[r²SCAN] Zn2PtO4 (Imma), at 600 K: lattice thermal conductivity = 9.0 W/(m K), isotopically pure lattice thermal conductivity = 9.1 W/(m K), lattice thermal conductivity in 100 nm grains = 5.4 W/(m K), lattice thermal diffusivity = 2.6 mm²/s, isochoric heat capacity = 3.45 MJ/(m³ K), heat capacity weighted anharmonic linewidth percent of frequency = 3.2
[r2SCAN+rVV10] AuCrTe4 (P2/m): rms displacement at 298 K (Au, a) = 0.128 Å, rms displacement at 298 K (Au, b) = 0.089 Å, rms displacement at 298 K (Au, c) = 0.099 Å, rms displacement at 298 K (Cr, a) = 0.095 Å, rms displacement at 298 K (Cr, b) = 0.089 Å, rms displacement at 298 K (Cr, c) = 0.099 Å
[HSE06+SOC] HgZnSeS (R3m), holes: highest power factor over relaxation time (with a coefficient of at least 100 microvolt per K, 300 K) = 8.9 ×10¹⁰ W/(m K² s)
[r²SCAN] BaAg2O4 (I41/a), at 600 K: frequency below which heat is carried (50%) = 48 cm-1, frequency below which heat is carried (90%) = 117 cm-1
[r²SCAN] La2HfSe5 (Pnma), at 300 K: median free path (heat carriers) = 16 nm, median speed (heat carriers) = 1.9 km/s, median lifetime (heat carriers) = 7.5 ps
[HSE06] BaYb2NiO5 (Immm): electronic permittivity = 4.18, refractive index = 2.05, birefringence = 0.032, reflectance below the gap = 0.118, electronic polarisability = 14.7 Å³ per formula unit
[r²SCAN] Tb3Mn3Ga2Si (P-62m): highest mode slope = 6.5 cm-1/GPa, highest mode Gruneisen parameter = 1.75, least Gruneisen parameter of modes from 50 cm-1 = 0.8, bulk modulus = 77 GPa
[r²SCAN] Ba2Al6O11 (Pnnm): static permittivity = 10.1
[r²SCAN] ordered ZnSe0.5S0.5 (P3m1), at 300 K: median free path (heat carriers) = 260 nm, median speed (heat carriers) = 2.4 km/s, median lifetime (heat carriers) = 84 ps
[r²SCAN] LiLa2RuO6 (P2_1/c) (remark: without LO-TO splitting): top optical phonon = 684 cm-1
[r2SCAN+U] MgFeSiO4 olivine, at 300 K: median speed (heat carriers along the worst direction) = 2.6 km/s, median lifetime (heat carriers along the worst direction) = 7.2 ps
[r²SCAN] Ruddlesden–Popper Sr4Ti3O10, Ti 2p core level, reference: titanium, in space group 194: binding energy from the valence band top = 455.38 eV, binding energy shift = 1.58 eV, initial state part of the shift = -0.24 eV, screening part of the shift = 1.81 eV
[HSE06+SOC] ordered GeTe0.5Se0.5 (Pmc2_1), holes: highest power factor over relaxation time (300 K) = 23 ×10¹⁰ W/(m K² s), highest power factor over relaxation time (600 K) = 68 ×10¹⁰ W/(m K² s), highest power factor over relaxation time (900 K) = 110 ×10¹⁰ W/(m K² s)
[HSE06+SOC] TaIrSi (Pnma), electrons: Seebeck coefficient at 900 K (doping 1e+18 per cm³) = -8 μV/K, Seebeck coefficient at 900 K (doping 1e+19 per cm³) = -8 μV/K, Seebeck coefficient at 900 K (doping 1e+20 per cm³) = -9 μV/K, Seebeck coefficient at 900 K (doping 1e+21 per cm³) = -15 μV/K
[HSE06+SOC] CaSnTeO6 (P312), holes (remark: The holes are so heavy that they may hop rather than move in bands, which the calculation assumes): Seebeck coefficient at 600 K (doping 1e+18 per cm³) = 853 μV/K, Seebeck coefficient at 600 K (doping 1e+19 per cm³) = 654 μV/K, Seebeck coefficient at 600 K (doping 1e+20 per cm³) = 456 μV/K, Seebeck coefficient at 600 K (doping 1e+21 per cm³) = 262 μV/K
[r²SCAN] Mg6SnO8 (Fm-3m): highest polar longitudinal frequency = 694 cm-1
[r²SCAN] BaSi7P10 (P1), at 300 K: lattice thermal conductivity = 4.7 W/(m K), isotopically pure lattice thermal conductivity = 4.7 W/(m K), lattice thermal conductivity in 100 nm grains = 2.6 W/(m K), lattice thermal diffusivity = 2.9 mm²/s, isochoric heat capacity = 1.65 MJ/(m³ K), heat capacity weighted anharmonic linewidth percent of frequency = 0.70
[r²SCAN] Ba3Rh2O9 (R-3c), at 600 K: lattice thermal conductivity (a) = 1.3 W/(m K), lattice thermal conductivity (b) = 1.3 W/(m K), lattice thermal conductivity (c) = 1.2 W/(m K)
[r2SCAN and HSE06] monoclinic CuF2: strongest infrared line = 496 cm-1, strongest infrared line's intensity = 236 km/mol, total infrared intensity = 638 km/mol, highest polar longitudinal frequency = 620 cm-1
[r2SCAN+U] BaNiTeO6 (P312): rms displacement at 298 K (Ba, c) = 0.074 Å, rms displacement at 298 K (Ba, perpendicular to c) = 0.097 Å, rms displacement at 298 K (Ni, c) = 0.075 Å, rms displacement at 298 K (Ni, perpendicular to c) = 0.061 Å, rms displacement at 298 K (Te, c) = 0.072 Å, rms displacement at 298 K (Te, perpendicular to c) = 0.060 Å
[r2SCAN and r2SCAN+rVV10] ordered Hg0.25Cd0.75Te (P-4m2): highest polar longitudinal frequency = 163 cm-1
[r²SCAN] Be3P2 (P42/nmc), at 300 K: frequency below which heat is carried in 100 nm grains (50%) = 135 cm-1, frequency below which heat is carried in 100 nm grains (90%) = 228 cm-1
[r²SCAN] half-Heusler TaCoSn (F-43m), at 300 K: median free path (heat carriers) = 56 nm, median speed (heat carriers) = 2.7 km/s, median lifetime (heat carriers) = 20 ps
[r²SCAN] half-Heusler MgAuSn (F-43m): mean phonon frequency (Mg) = 205 cm-1, mean phonon frequency (Au) = 86 cm-1, mean phonon frequency (Sn) = 118 cm-1